Simulation summary

The neutral Ti vacancy (V_Ti) (site 1 of 2) in C2OTi3 (space group C2/m) (36-atom cell, μ_i = μ_i(pure element)) was studied in r2SCAN+D3(BJ), where its E_f equals 4.9 eV. Within rMS-RPBEl, neutral In on the Zr site (In_Zr) (8-fold site) in In3Zr5 (space group P6_3/mcm) (Zr-rich case, periodic cell with 32 atoms) (remark: doubtful: it includes the strain energy of another functional's geometry) is found to have an E_f of 1.5 eV. Within DFT-LDA, a neutral Te self-interstitial (Te_i) in Cd7Se5Te3Zn (space group Pm) (32-atom cell, μ_i = μ_i(pure element)) (remark: doubtful: it includes the strain energy of another functional's geometry) is found to have an E_f of 1.6 eV. The neutral U vacancy (V_U) in AsSbU (space group P4/nmm) (24-atom cell, μ_i = μ_i(pure element)) was studied in r2SCAN meta-GGA (remark: doubtful: it includes the strain energy of another functional's geometry), where its E_f equals 4.3 eV. Within GGA-PBEsol, the neutral Sr vacancy (V_Sr) (site 1 of 2) in GaRuSr2 (space group R3m) (28-atom cell, μ_i = μ_i(pure element)) is found to have an E_f of 2.2 eV. Neutral Rh on the La site (Rh_La) in B4Co2La2Rh3 (space group Fmmm) (33-atom cell, μ_i = μ_i(pure element)) was studied in r2SCAN+rVV10, where its E_f equals 1.9 eV. A neutral Sn vacancy in SnSiGe2 (space group P-4m2) (32-atom cell, from the pure elements) was studied in PET-OMAD-S (machine-learned potential), where its E_f equals 1.8 eV. Within MACE-MPA-0 (machine-learned potential), the neutral Ti vacancy (V_Ti) (next to 9 Ti and 5 Zn) in RhTi3Zn2 (space group P4mm) (24-atom cell, μ_i = μ_i(pure element)) is found to have an E_f of 2.1 eV. Within r2SCAN+SOC, neutral In on the Ga site (In_Ga) (site 1 of 2) in As3GaIn2 (space group Pm) (24-atom cell, μ_i = μ_i(pure element)) (remark: doubtful: it includes the strain energy of another functional's geometry) is found to have an E_f of 0.1 eV. Within WC, neutral Ge on the Ca site (Ge_Ca) in BaCaGeS4 (space group P2_1/m) (56-atom cell, μ_i = μ_i(pure element)) (remark: doubtful: it includes the strain energy of another functional's geometry) is found to have an E_f of 4.4 eV. Within GGA-PBEsol, the neutral P vacancy (V_P) (site 4 of 4) in ordered Hf0.25Zr0.75P (space group P3m1) (32-atom cell, μ_i = μ_i(pure element)) is found to have an E_f of 4.0 eV. Within GGA-PBEsol, neutral Al on the Ga site (Al_Ga) (4-fold site) in Al4AuBa2Ga3 (space group P-4m2) (30-atom cell, μ_i = μ_i(pure element)) is found to have an E_f of 0.2 eV.